{"compound": "MgAg2Al", "space_group": "Fm-3m", "system": "(110) surface, 9.2 Å film", "method": "rev-vdW-DF2", "calculated E_g [eV]": 0.00}
{"compound": "lithium indium ditelluride (11-20)", "space_group": "P3m1, no. 156", "system": "6.8 Å film", "method": "LDA", "calculated E_g [eV]": 1.11, "measured": "bulk LiInTe2 (tetragonal, I-42d): band gap = 1.5 eV (direct)"}